| formula | space group | method | calculated bandgap [eV] |
|---|---|---|---|
| ScInTe3 | Cmc21 | HSE | 1.30 |